According to DD-PBE0 on HSE06 geometries, Hf on Zr's site next to Ta on Zr's site in monoclinic ZrO2 (space group P21/c) (charge 0, spin 1/2, about C1 symmetry, nucleus: Zr with 7 O at 2.05 to 2.29 Å, 3.44 Å from the atom with the most spin) (remark: hardly checked against measurements for such a metal; the isotropic part is numerically unsure by about 3 MHz; the isotropic part lacks core polarization) has an isotropic ⁹¹Zr hyperfine coupling a of -13.0 MHz.
At the PBEsol on HSE06 geometries level, Rh incorporated on the Hf sublattice (RhHf) in ordered Hf0.5Zr0.5O2 (space group Pc, #7) (polar orthorhombic phase, Hf and Zr in alternate (001) planes, charge +1, spin 1, about C1 symmetry, nucleus: Zr with 7 O at 2.06 to 2.28 Å, 3.64 Å from the atom with the most spin) (remark: hardly checked against measurements for such a metal; the isotropic part is numerically unsure by about 3 MHz; the isotropic part lacks core polarization) shows an isotropic ⁹¹Zr hyperfine coupling a of -5.27 MHz.